Simulation summary

Compound; Case; Functional; Remark; (0/+1) level relative to the valence band maximum [eV]; Rate of change with pressure of ET − EV for the (+1/0) level [meV/GPa]; ∂(E_CBM − ε(+1/0))/∂P [meV/GPa]
rock-salt MgO; F–Sc defect pair (FO–ScMg), minimum-energy configuration at every charge state; r²SCAN; "the spin is unsure; not checked against measurements"; 5.52; 30; 31